tetragonal Fe2PtNi3 in P4/mmm, no. 123 by TM → net spin moment 1.26 Bohr magnetons per atom
MgHg2Zn3Te6 in Pmm2, at 3 GPa by PBEsol+D3 → effective mass of electrons 0.07 mₑ
FeSnPb in Ima2, spins alternating (001) planes by rMS-RPBEl → near-Fermi-level density of states (DOS, window half-width ≈ 0.4 eV) 0.479 states/eV per atom, maximum local spin moment 2.576 μ_B
hexagonal AgCu7 in P-6m2, no. 187 by SevenNet-0 (machine-learned potential) → volume per atom 14.0 Å3/atom
triclinic Zn4HgSeTe4 in P1, no. 1, +2.4% isotropic strain within the (001) plane by vdW-DF-cx → calculated E_gap 0.60 eV
tetragonal RbMg4Sb3 in P4/mmm, no. 123, +1% uniaxial strain parallel to [001] by HSE06 hybrid DFT → calculated E_gap 1.40 eV
alpha-Fe2O3, under +2.25% shear between [11-20] and [0001] by r2SCAN meta-GGA → calculated E_gap 0.24 eV; vs observed: unstrained Fe2O3 (R-3c): band gap 2.1 eV (300 K)
rhombohedral MgMnRh2 in R-3m, no. 166 by AM05 → near-Fermi-level density of states (DOS, window half-width ≈ 0.4 eV) 0.676 states/eV per atom, maximum local spin moment 3.373 μ_B
trigonal MgZn7S7Se in P3m1, no. 156 by B3PW91 → calculated E_gap 3.28 eV
orthorhombic Pd5In in Cmmm, no. 65, under +3.6% shear between [010] and [100] by GGA-PBEsol → near-Fermi-level density of states (DOS, window half-width ≈ 0.2 eV) 0.907 states/eV per atom, elastic strain energy 5.403 meV/atom, τ 3.143 GPa
KNaSrCaCl6 in R3 by GGA-PBEsol → E_f -2.26 eV per atom
TaNbFe4 in P-3m1 by GGA-PBEsol (remark: doubtful) → calculated E_gap 0.00 eV
FeSnPb2O6 in R-3, R-3 order with 0% unlike pairs by r2SCAN meta-GGA (remark: doubtful: it includes the strain energy of another functional's geometry) → E_f -1.45 eV per atom
monoclinic Cs2PdHg2Cl8 in C2/m, no. 12 by PET-OMat-S (machine-learned potential) (remark: doubtful: it includes the strain energy of another functional's geometry) → E_f -1.21 eV per atom
orthorhombic PbGa2Te4 in Cccm, no. 66 by GGA-PBEsol → hole conductivity effective mass (directional harmonic mean) 0.401 mₑ
VCr2Mn3 in P4/mmm by MACE-MPA-0 (machine-learned potential) → compression modulus 148 GPa
cubic TaS2 in Pa-3, no. 205 by r2SCAN meta-GGA (remark: doubtful: it includes the strain energy of another functional's geometry) → energy per atom referenced to the P42/mnm structure 285.0 meV/atom
MgAg2GeSe4 in Aem2 by r2SCAN meta-GGA → crystallographic density D_x 4.988 g/cc, mean nearest-neighbor separation 2.467 Å, a 8.361 Å, b-axis lattice constant 8.429 Å, lattice constant c 11.88 Å
hexagonal Zn4GaAlO7 in P6_3/mmc, no. 194 by MACE-MPA-0 (machine-learned potential) (remark: without LO-TO splitting) → highest-frequency Γ mode without LO–TO splitting 612 cm⁻¹
tetragonal Co4CuAl5 in P4/mmm, no. 123 by DFT-LDA → near-Fermi-level density of states (DOS, window half-width ≈ 0.2 eV) 0.420 states/eV per atom
Pb4SnSe3Te2 in R3m, +1.5% biaxial strain in the (11-20) plane by GFN1-xTB (tight binding) → elastic strain energy 5.812 meV/atom, average in-plane stress (tensile positive) 2.054 GPa
Fe5Ru4Si3 in Imm2, on the lattice of Fe5Co4Si3 by GGA-PBEsol → net spin moment 0.90 Bohr magnetons per atom
orthorhombic GaVSe4 in Pnc2, no. 30 by PET-OMAD-S (machine-learned potential) → compression modulus 75 GPa
tetragonal Ba2ZrGeO6 in P4/mmm, no. 123 by SevenNet-0 (machine-learned potential) → polycrystalline shear modulus in the Voigt-Reuss-Hill approximation 91.65 GPa, aggregate Young's modulus Y (VRH) 229.1 GPa, C11 285.1 GPa, C12 78.16 GPa, C13 95.94 GPa, C33 262.8 GPa
P2-NaCoO2 in P6_3/mmc, no. 194, under +4.5% shear between [1-100] and [0001] by HSE06 hybrid DFT → elastic strain energy 3.684 meV/atom, τ 2.746 GPa
tetragonal WSe3 in P-42_1m, no. 113 by rev-vdW-DF2 → crystallographic density D_x 5.837 g/cc, mean nearest-neighbor separation 2.370 Å, a 9.800 Å, lattice constant c 4.986 Å, minimum pair distance r_min around W sites 2.364 Å
tetragonal MnNi2Bi in P4/mmm, no. 123 by GGA-PBEsol (remark: doubtful: it relaxed to a cell whose proportions differ from the given one's by over 8%) → E_f 0.17 eV per atom
InAu2Al2P5 in C2221 by GGA-PBEsol → E_f -0.11 eV per atom
rhombohedral Hf3Cr2C2N3 in R3m, no. 160 by SCAN+rVV10 → near-Fermi-level density of states (DOS, window half-width ≈ 0.2 eV) 0.223 states/eV per atom, spin polarization around the Fermi energy 6.75 %, maximum local spin moment 2.692 μ_B
YLuIn2Al4 in P4/mmm by GGA-PBEsol → near-Fermi-level density of states (DOS, window half-width ≈ 0.2 eV) 0.394 states/eV per atom, polycrystalline shear modulus in the Voigt-Reuss-Hill approximation 56.30 GPa, aggregate Young's modulus Y (VRH) 135.0 GPa, C11 147.5 GPa, C12 42.35 GPa, C13 36.45 GPa
RhPt5Ni4 in P4/mmm by GGA-PBEsol (remark: doubtful) → near-Fermi-level density of states (DOS, window half-width ≈ 0.2 eV) 1.669 states/eV per atom
hexagonal Sc3Co2Al4 in P-6, no. 174, FM ordering by optB86b-vdW → net spin moment 0.06 Bohr magnetons per atom